- wurtzite-structure GaN with 8.33% of its cation sites occupied by Y, single-domain (0001) epitaxial film, +2% biaxial strain, alloy modeled by one Ga44Y4N48 SQS: r2SCAN+rVV10 (remark: this method missed its lab check) piezoelectric charge constant d33,f of a clamped film, perpendicular to the film plane 4.66 pm/V
- wurtzite-type AlN with zinc substituted on 8.33% and silicon on 8.33% of the cation sites, single-domain (0001) epitaxial film, 0% biaxial strain, alloy modeled by one Al40Zn4Si4N48 SQS: r2SCAN meta-GGA (remark: the same calculation in r2SCAN+rVV10 missed its lab check) piezoelectric charge constant d33,f of a clamped film, perpendicular to the film plane 3.54 pm/V
- wurtzite-type AlN with calcium substituted on 16.7% and titanium on 16.7% of the cation sites, single-domain (0001) epitaxial film, +3% biaxial strain, alloy modeled by one Al32Ca8Ti8N48 SQS: r2SCAN+rVV10 (remark: this method missed its lab check) piezoelectric charge constant d33,f of a clamped film, perpendicular to the film plane 11.88 pm/V
- Mg-substituted polar orthorhombic ZrO2 with Mg on 3.12% of cation sites and 1.56% of the O sites vacant to compensate it, (001)-oriented film, ε = +2% (biaxial), one Zr31MgO63 special quasirandom structure, monodomain, x1 along the long cell axis, x3 along P referenced to fluorite: r2SCAN meta-GGA (remark: not checked against measurements) piezoelectric charge constant d33,f of a clamped film, perpendicular to the film plane -5.78 pm/V